Simulation summary

monoclinic PdSe₆Ta₂ (C2/m), sheet, 2-layer by rev-vdW-DF2 => DOS within ~0.2 eV of E_F 0.153 states/eV per atom
PtPdSi (C2/m), (010) surface, 3.9 Å film by r²SCAN => DOS within ~0.2 eV of E_F 0.461 states/eV per atom
RuNiGe2 (P21) by PBE (remark: doubtful) => DOS within ~0.2 eV of E_F 0.196 states/eV per atom
orthorhombic C₄Mo₃W (Imm2), (100) surface plane, 7.2 Å slab by PBEsol (remark: doubtful) => DOS within ~0.2 eV of E_F 0.410 states/eV per atom
orthorhombic N₂TiZr₃ (Amm2), (010) surface plane, 15.4 Å slab by r²SCAN => DOS within ~0.2 eV of E_F 0.705 states/eV per atom
C49-titanium disilicide by rVV10 => DOS within ~0.2 eV of E_F 0.272 states/eV per atom
rhombohedral CNTiV (R3m), (11-20) surface plane, 8.8 Å slab by PBE => DOS within ~0.2 eV of E_F 0.417 states/eV per atom
monoclinic platinum diarsenide (PtAs₂) (C2/m), (001) surface plane, 22.1 Å slab by PBEsol => DOS within ~0.2 eV of E_F 0.389 states/eV per atom
silver (Ag), (001) film, approximately 10 Å thick, with Au on the outermost Ag sites by PBE => DOS within ~0.2 eV of E_F 0.283 states/eV per atom
monoclinic GeSiSn₂ (Cm), (010) surface plane, 8.2 Å slab by revPBE (remark: doubtful) => DOS within ~0.2 eV of E_F 0.560 states/eV per atom
orthorhombic AgCuPdSn (Pmn2₁) by PBEsol => DOS within ~0.2 eV of E_F 0.365 states/eV per atom
NiPt₂, (0001) film, t_film ≈ 13 Å, surface ∥ parent {111}_cubic, outermost Pt → Pd by PBE => DOS within ~0.2 eV of E_F 1.488 states/eV per atom, spin polarisation in the vicinity of the Fermi level -62.24 %, maximum site-projected spin moment 0.959 μB
C40 NbSi2 (P6422), (0001) surface, 8.8 Å film by vdW-DF-C09 => DOS within ~0.2 eV of E_F 0.771 states/eV per atom
monoclinic BCTi₂ (P2₁/m) by rev-vdW-DF2 => DOS within ~0.2 eV of E_F 0.415 states/eV per atom
zinc (Zn), (10-10) film, thickness t ≈ 11 Å by MS2 => DOS within ~0.2 eV of E_F 0.277 states/eV per atom
WReS2Te2 (Pm), sheet, 2 layers by r2SCAN+rVV10 => DOS within ~0.2 eV of E_F 0.407 states/eV per atom